Simulation summary

Task: estimate the optPBE-vdW result for a two-dimensional (2D) nanosheet of monoclinic ReMoS<sub>4</sub> (#6) (1 layer thick).
Answer: calculated energy gap 0.34 eV

Q: What does PBEsol+DMFT give for tetragonal Al<sub>3</sub>Co<sub>4</sub>Fe(110) (#123) (film thickness 6.0 Å)?
A: The calculated energy gap is 0.00 eV.

Task: estimate the HSE06+D3 result for monoclinic CaSCl (#12).
Answer: calculated energy gap 1.58 eV

Task: estimate the hybrid DFT (HSE06) result for TbAu2Si2 (I4/mmm).
Answer: calculated energy gap 0.00 eV

Task: estimate the hybrid DFT (HSE06) result for monoclinic Cd<sub>2</sub>OS (#8).
Answer: calculated energy gap 1.14 eV

Task: estimate the hybrid DFT (HSE06) result for monoclinic TiNb<sub>5</sub>C<sub>6</sub> (#12).
Answer: calculated energy gap 0.00 eV

Task: estimate the DFT (r2SCAN) result for trigonal Cd<sub>2</sub>MgS<sub>2</sub>Te (#156).
Answer: calculated energy gap 0.62 eV

Q: What does vdW-DF2 give for trigonal Ga<sub>2</sub>Ni<sub>2</sub>YMg(10-10) (#164) (film thickness 3.6 Å)?
A: The calculated energy gap is 0.00 eV.

Q: What does DFT (PBEsol) give for monoclinic ordered Sn<sub>0.5</sub>Ge<sub>0.5</sub>(001) (#4) (slab thickness 15.1 Å, H-passivated)?
A: The calculated energy gap is 0.48 eV.

Q: What does rev-vdW-DF2 give for a two-dimensional (2D) nanosheet of monoclinic SnGeSSe (#11) (1 layer thick)?
A: The calculated energy gap is 1.01 eV.

Task: estimate the hybrid DFT (HSE06) result for trigonal TlGeSbBr<sub>6</sub>(11-20) (#149) (film thickness 10.7 Å) (remark: doubtful: the cells may differ in a second way, such as a distortion that only some of them made, so their differences needn't come from the stated change).
Answer: calculated energy gap 3.00 eV

Q: What does DFT (PBEsol) give for rhombohedral PtCuF<sub>6</sub>(10-10) (#148) (film thickness 5.8 Å)?
A: The calculated energy gap is 0.00 eV.

Q: What does hybrid DFT (HSE06) give for the (100) surface of SrRuIrGa2 (I-4m2) (8.5 Å film)?
A: The calculated energy gap is 0.00 eV.

Q: What does r2SCAN+SOC give for tetragonal WTi<sub>2</sub>Si<sub>2</sub> (#127)?
A: The calculated energy gap is 0.00 eV.

Task: estimate the evGW@r2SCAN result for scheelite-type WBaO<sub>4</sub> (#88).
Answer: calculated energy gap 7.87 eV

Task: estimate the DFT (PBEsol) result for the (010) surface of LaY2ScO6 (Cm) (7.4 Å film).
Answer: calculated energy gap 3.09 eV

Task: estimate the DFT (PBEsol) result for orthorhombic Ni<sub>2</sub>CoRuFe<sub>3</sub> (#38).
Answer: calculated energy gap 0.00 eV

Task: estimate the DFT (r2SCAN) result for the (10-11) surface of CuAl4 (R-3m) (12.1 Å film).
Answer: calculated energy gap 0.00 eV

Q: What does DFT (PBEsol) give for a slab cut parallel to the (001) plane of In<sub>2</sub>PdSr<sub>2</sub> (about 11 Å thick, orientation given in the ordered crystal's axes, with gallium in place of the outermost indium)?
A: The calculated energy gap is 0.00 eV.

Task: estimate the hybrid DFT (HSE06) result for monoclinic InBi<sub>2</sub>S<sub>4</sub>I(010) (#12) (film thickness 3.9 Å).
Answer: calculated energy gap 2.98 eV

Q: What does DFT (PBEsol) give for orthorhombic CuIr<sub>2</sub>Sc<sub>3</sub>(100) (#65) (film thickness 6.8 Å)?
A: The calculated energy gap is 0.00 eV.

Task: estimate the DFT (r2SCAN) result for Cu4In4Se5S3 (Imm2).
Answer: calculated energy gap 0.18 eV

Task: estimate the hybrid DFT (HSE06) result for the (110) surface of Cd2SeTe (I-42d) (8.9 Å film).
Answer: calculated energy gap 2.19 eV

Task: estimate the HSEsol+SOC result for trigonal Mo<sub>2</sub>VTiN<sub>4</sub>(11-20) (#156) (film thickness 4.2 Å).
Answer: calculated energy gap 0.00 eV